optPBE-vdW run on Ta3Mo3C4 (space group P4mm, no. 99), neutral V_Ta (site 1 of 3), supercell of 40 atoms finished: density of states within about 0.4 eV of the Fermi level = 0.473 states/eV per atom
r²SCAN+SOC run on BaPd4SnP2 (space group P4/mmm, no. 123), neutral V_Ba, supercell of 32 atoms finished: density of states within about 0.4 eV of the Fermi level = 0.553 states/eV per atom
DFT-LDA run on V2CS (space group R-3m, no. 166), P_S, 1/7 substitution finished: density of states within about 0.4 eV of the Fermi level = 0.672 states/eV per atom
r2SCAN meta-GGA run on A15 Nb3Au, Zr_Nb, 1/24 substitution finished: density of states within about 0.4 eV of the Fermi level = 1.113 states/eV per atom
r2SCAN meta-GGA run on Nb3WMn8 (space group P3m1, no. 156), Cu_Mn (site 2 of 4), 1/24 substitution finished: density of states within about 0.4 eV of the Fermi level = 1.252 states/eV per atom
r²SCAN+SOC run on CuSnSb (space group P3m1, no. 156) finished: density of states within about 0.4 eV of the Fermi level = 0.391 states/eV per atom
DFT (PBEsol) run on Ti5RhPd4 (space group P4/mmm, no. 123), Sc_Ti (site 1 of 3), 1/20 substitution finished: density of states within about 0.4 eV of the Fermi level = 1.159 states/eV per atom
SOGGA11 run on Sc3In2Te6 (space group C2/m), Bi substituting for In, 1 in 6 finished: density of states within about 0.4 eV of the Fermi level = 0.189 states/eV per atom
DFT (PBEsol) run on Sr2NiCu (space group R3m, no. 160), neutral V_Sr (site 2 of 2), supercell of 28 atoms finished: density of states within about 0.4 eV of the Fermi level = 0.698 states/eV per atom
HSE06 hybrid DFT run on Ba3Mg3In2Ga (space group P-62m, no. 189) finished: density of states within about 0.4 eV of the Fermi level = 0.763 states/eV per atom
PBEsol+D3(BJ) run on Cu6SnO8 (space group Fm-3m, no. 225), neutral V_Cu, supercell of 30 atoms finished: density of states within about 0.4 eV of the Fermi level = 0.431 states/eV per atom
PBEsol+D3 run on In4N2AsSb (space group Pmm2) finished: density of states within about 0.4 eV of the Fermi level = 0.247 states/eV per atom